Calculated properties

When ZrBaO3 (Pm-3m) is measured, the formation enthalpy is -1779.4 kJ/mol, or -3.6884 eV/atom. According to HSEsol, cubic perovskite ZrBaO3 has a formation energy of -3.52 eV per atom.
According to r2SCAN, Mo7Nb9 in #221 has a product of λ and the phonons' mean square energy in r2SCAN, with any correction for spin-orbit coupling of 156 meV² and a logarithmic mean energy of the phonons that couple in r2SCAN, with any correction for spin-orbit coupling of 19.8 meV.
According to r2SCAN+rVV10, InSbSe2 in #166 has a density of 6.15 g/cm³, an energy above competing phases of 162 meV/atom, a cohesive energy of 3.04 eV/atom and a states at Fermi level of 0.04 per eV per atom.
According to HSE06, with r2SCAN's spin-orbit correction, PbK2O3 in #36 has a computed band gap in the photodiode of 2.75 eV.
According to r2SCAN+rVV10, GaZnPt2 in #123 has a shear modulus of 71 GPa and a Young's modulus of 192 GPa.
At the perturbation theory (r2SCAN) level, inverse spinel Zn2SnO4 in Imma shows an electronic permittivity, as AMSET was given it of 4.1.
According to r2SCAN+rVV10, Ga5P3Se3 in #25 has a density of 4.64 g/cm³, an energy above competing phases of 5 meV/atom and a cohesive energy of 3.67 eV/atom.
According to r2SCAN, CdLaSr in #139 has a formation energy of -0.19 eV per atom.
At the HSE06, with r2SCAN's spin-orbit correction level, YGaN2 in Pna21 shows a computed band gap in the photodiode of 3.61 eV.
At the r2SCAN0 level, Sc4Sr3O9 in #146 shows an electronic permittivity of 3.59, a lowest optical vibration at Γ of 45 cm⁻¹ and a highest vibration at Γ, with the longitudinal shift of 759 cm⁻¹.
At the r2SCAN+rVV10 level, the (100) surface of orthorhombic Ca2Si in Pnma shows a surface energy of 0.85 J/m².
At the r2SCAN level, Ti8ON3 in #12 shows a density of 4.97 g/cm³, an energy above competing phases of 20 meV/atom, a cohesive energy of 6.13 eV/atom and a states at Fermi level of 0.86 per eV per atom.